Simulation summary

Crystal  System  Method  Remark  Shortest N-Ir distance (adsorbate N, surface Ir) [Å]  d(N–H) in the adsorbate [Å]
NH<sub>2</sub> adsorbed on a (111) iridium surface already carrying 3.1 acetylacetonate groups per square nanometer  1.61 nm² cell, acac: acetylacetonate  rev-vdW-DF2  the layer rearranges into a lower form than its reference; the layer has a lower arrangement that the search missed; the search may have missed a lower arrangement of the layer  2.08  1.02